DFT results

Crystal  Symmetry  Case  Theory  Remark  Result
TiCu3Zn  Cmcm  -  r²SCAN  -  shear modulus 49 GPa; Young's modulus 133 GPa
Lu2ZrO5  C2/c  V_O^{0} defect  HSE06  -  change of the net moment by a vacancy 0.00 μB
DyBiSe3  Pnma  (100) surface  r²SCAN+rVV10  4f levels left out  ionization potential 5.37 eV
MgTi2Ir3  P-3m1  (11-20) surface  the study of adsorption in HSE06 (starting from r²SCAN's structures)  -  adsorption energy of H by HSE06 -1.162 eV
Co10AlB3  Fm-3m  -  r²SCAN  -  bulk modulus 223 GPa
OsSi2  Cmce  -  r²SCAN  -  volume 14.1 Å³ per atom
W2O3(PO4)2  P21/m  Si on P's site  r²SCAN, against HSE06's band edges  -  defect's deepest level, from the nearer band edge 1.22 eV; dopant acceptor level above the valence-band top 1.22 eV
Ag8Hg3PdGe4Te8S8  C2  -  r²SCAN+rVV10  -  energy of formation -0.15 eV per atom
calcium tetraboride (CaB4)  P4/mbm  (211) surface plane  r²SCAN  -  surface energy 2.01 J/m²
MgZn7Hf8F48  R-3  -  PBE0  -  calculated band gap 9.47 eV
chalcopyrite InGaP2(102)  I-42d  -  r²SCAN  -  surface energy 0.79 J/m²
PbZr2O2  I4/mmm  -  PBEsol  -  bulk modulus 133 GPa